Q: What does HSE06 give for substitutional aluminum on the hafnium site paired with substitutional aluminum on the hafnium site in monoclinic hafnium oxide (space group P2₁/c) (M_tot = 2 μ_B at q = +2, M_tot = 1 μ_B at q = +1) (remark: the same atoms are lower as another defect; the host also self-traps holes; such energies were too low in their lab check)?
A: The vertical photoionization energy (hole release from charge +2) is 1.83 eV.

Task: estimate the HSE06 result for Rh on Hf's site in HfZrO4 (space group Pc) (net spin 0 μB at charge -3 and 1 μB at charge -4, in a metastable form at charge -3) (remark: it has rearranged away from the named sites; one charge is never the lowest (negative U); such energies were too low in their lab check).
Answer: vertical photoionization energy (electron release from charge -4) 2.39 eV